Computed values

At the r2SCAN level, F trapped at a vacancy in Rh (space group Fm-3m) (F next to 9 Rh) shows a F Bader charge of -0.68 e and a QTAIM atomic basin volume of F of 9.4 Å^3.

According to r2SCAN+rVV10, polar orthorhombic (Pca21) HfO2 with Ce on 18.8% of the cation sites (stress-free, one quasi-random Hf26Ce6O64 cell, single domain, axis 1 the long one and 3 along the polarization as counted from fluorite) (remark: not checked against measurements) has a piezoelectric modulus e33 of -1.54 C/m2, a piezoelectric modulus e31 of -1.27 C/m2, a piezoelectric modulus e32 of -1.37 C/m2, a piezoelectric modulus e15 of -0.12 C/m2 and a piezoelectric modulus e24 of 0.65 C/m2.

At the DD-PBE0 on r2SCAN geometries level, an additional magnesium atom in the amorphous Ta₂O₅ matrix (ε_F = E_g/2, referenced to the VBM) (remark: not checked against measurements; a learned potential made the glass) shows a minimum-energy charge state q of 2 e.

At the r2SCAN level, a Ga atom (neighbours O at 1.85, 1.86, 1.88 and 1.90 Å; nearest metal Ga at 2.77 Å; 3.15 Å from the defect) at an O vacancy (charge +2; the missing O was bonded to 3 Ga; nearest metals Ga at 2.1 Å, Ga at 2.6 Å, Ga at 2.7 Å, Ga at 3.1 Å and Ga at 3.4 Å) in amorphous In-Ga oxide (In:Ga = 1:5) (remark: such values missed their lab check; a learned potential made the glass; includes a lasting rearrangement of the glass; the sign means little, as η is near 1) shows a C_Q (e²qQ/h) of ⁷¹Ga of 10.5 MHz and an electric-field-gradient (EFG) asymmetry η of 0.88.

At the scalar-relativistic PBE0 level, a single gas-phase pair of neutral H and He atoms (lowest-energy state found, zero impact parameter, as a function of c.m. collision energy) (remark: not checked against measurements) shows a r_min(E = 1 eV) of 1.223 angstrom, a r_min(E = 3 eV) of 0.835 angstrom, a r_min(E = 10 eV) of 0.4755 angstrom, a r_min(E = 30 eV) of 0.2845 angstrom, a r_min(E = 100 eV) of 0.1503 angstrom and a r_min(E = 300 eV) of 0.0712 angstrom.

At the HSE06 on r2SCAN+rVV10 geometries level, a free-standing ZrO₂ slab (parent phase: polar orthorhombic Pca21, orientation: (110), cation layers: 8) (polar c axis, -1.5% in-plane biaxial strain, unpassivated) (remark: not checked against measurements; the k-mesh can miss a band edge) shows an energy from the valence band maximum to the vacuum level (average of both surfaces) of 6.34 eV, an electron affinity averaged over both surfaces of 1.37 eV and a computed band-gap energy (counting any surface states) of 4.97 eV.

According to rev-vdW-DF2, one O atom filling a single Ni vacancy 2.1 Å beneath the Al/Ni-terminated (110) facet of NiAl (off-site relaxation of O) (remark: metastable, as the impurity lies lower away from the site) has a signed vertical distance of O above the clean slab's top atoms of -2.17 angstrom, an O offset from the lattice site of 1.17 angstrom, a shortest O–Al distance of 1.96 angstrom, a shortest O–Ni distance of 2.00 angstrom, a q_Bader(O) of -1.67 e and a maximum host-atom displacement of 0.29 angstrom.

At the B3LYP-D4/C-PCM level, the intermediate in the aqueous cleavage of the Si-O bond of Si(CH3)2(OH)-OH (a cluster model of a low-k organosilicate) by HF (3 further explicit waters, etchant at 1 mol/L, associative path; at this point: adduct) shows a Si–O_LG distance (LG: leaving group) of 1.734 angstrom, a Si–F bond distance (new bond) of 1.787 angstrom and an angle of the new bond relative to the bond to the leaving group of 85 degrees.

At the LAK on r2SCAN geometries level, an O atom (bonded to 1 In and 2 Ga at 1.83 to 2.16 Å) (the lower in coupling of 2 such) in amorphous InGaZnO4 (cooled at 3 K/ps) (defect-free, quenched sample 1) (remark: such values missed their lab check; a learned potential made the glass) shows a ¹⁷O quadrupolar coupling constant C_Q of 3.86 MHz.

At the ωB97X-D3(BJ) level, the reactant complex of the gas-phase abstraction Ru(cymene)(tmm) + H → Ru(cyclo[C(CH(CH3)2)CHCHC(CH2)CHCH])(tmm) + H2 (doublet; cymene: p-cymene, tmm: trimethylenemethane) shows a scissile C–H bond distance of 1.10 angstrom, a C-H Mayer bond order (bond broken by the reaction) of 0.96, an interatomic distance for the H-H bond made in the reaction of 5.30 angstrom and a MBO(H–H) for the bond made in the reaction of 0.00.

According to PBEsol on r2SCAN geometries, an extra Ge atom in amorphous SiO2 (charge +1, Fermi level at mid-gap, mean over cells' lowest sites) (remark: not checked against measurements; a learned potential made the glass) has a solution energy with bulk germanium as the reference state of 2.88 eV and an E_sol (ref. free Ge atom) of -1.27 eV.

At the one-shot HSE06 on r2SCAN+rVV10 orbitals and geometries level, a free-standing Hf₀.₅Zr₀.₅O₂ slab (parent phase: polar orthorhombic Pca21, orientation: (101), cation layers: 8) (clean slab, biaxial strain of +1.5%, polar axis along c, alternating Hf/Zr layers) (remark: this method missed its lab check; it may have no barrier to the lower form; only metastable; the k-mesh can miss a band edge) shows an ionisation potential from the bulk valence band maximum at the positively polarised face of 6.45 eV and an ionization energy (IE) from the bulk VBM at the face with negative polarization charge of 8.09 eV.